First-principles data

Mo1 Nb3 W4 [I4/mmm, No. 139] (42% unlike-species pairs, I4/mmm ordering) was studied in SCAN+rVV10 (remark: doubtful: it includes the strain energy of another functional's geometry), where its energy relative to the P4/mmm order equals -2.430 meV/atom.
Within DFT-HSE06, Co1 Ge8 Mn1 Pd2 [I4mm, No. 107] (remark: not the ground state) is found to have a net magnetic moment of 0.36 μB per atom.
C5H6N2O5 [P-1, No. 2] (at p = 3 GPa) was studied in rVV10, where its longest distance from N to its first shell of neighbours equals 1.047 Å and its change in volume equals -11.79 %.
Within DFT-PBEsol, Ag2 Sn3 Sr1 [P6/mmm, No. 191] is found to have a density of states within about 0.2 eV of the Fermi level of 0.350 states/eV per atom.
Within DFT-HSE06, Au2 Ni1 Sn1 [R3m, No. 160] is found to have a calculated band gap of 0.00 eV.
F1 N1 Zn2 [I4_1/amd, No. 141] was studied in DFT-PBEsol, where its formation energy equals -0.80 eV per atom.
Within r²SCAN+D3(BJ)-ATM, Al2 C3 Zr5 [R-3m, No. 166] is found to have a density of states within about 0.2 eV of the Fermi level of 0.277 states/eV per atom.
Within PET-OMat-S (machine-learned potential), BaMg2AsBi [Cm] (Cm order with 61% unlike pairs) is found to have a bulk modulus of 36 GPa.
Mg4 O7 Zn3 [R-3m, No. 166] (14% unlike-species pairs, R-3m ordering) was studied in BLYP, where its volume equals 10.2 Å³ per atom.
Ca1 O8 P2 Si1 [C2/c, No. 15] (-2.4% strain applied along the [001] axis) was studied in PET-OMat-S (machine-learned potential), where its energy relative to the unstrained cell equals 2.818 meV/atom and its uniaxial stress, positive in tension equals -3.308 GPa.
orthorhombic perovskite MgGeO3 was studied in SG4, where its bulk modulus equals 201 GPa. Experiment gives it a bulk modulus of 229 GPa (perovskite).
MgHfNi4 [F-43m] (-3.6% biaxial strain in the (001) plane, other dimensions held) was studied in optB86b-vdW, where its density of states within about 0.2 eV of the Fermi level equals 0.628 states/eV per atom, its energy relative to the unstrained cell equals 43.59 meV/atom and its mean in-plane stress, positive in tension equals -16.19 GPa.